## monoclinic ordered Zr0.5Ti0.5Si (P21/m, no. 11), 2 + 2 superlattice
WC results
remark: doubtful: the average over energy may be far from the value at the Fermi level itself, and can even change the other way
D(E) averaged from about 0.4 eV below to about 0.4 eV above E_F: 0.372 states/eV per atom